bare W(110) versus amorphous Si3N4 with 4.3 NH2 and 4.3 NH per nm², initial uptake of WCl5 after the inhibitor bis(dimethylamino)dimethylsilane (100 Pa; a full layer wherever it stays), precursor at 10 Pa
functional: transition-state theory on r²SCAN+rVV10 (no better than guessing on published processes)
remark: this method missed its lab check on sticking probabilities; first steps on ideal surfaces, not a film's selectivity; one patch of a glass that a learned potential made; the slab has a lower form; this approach missed its lab check on selectivity; uptake on W(110) is rough
log10 of the uptake rate on W(110) over that on Si3N4 (250 °C): 0.0
log10 of the uptake rate on W(110) over that on Si3N4 (400 °C): 0.0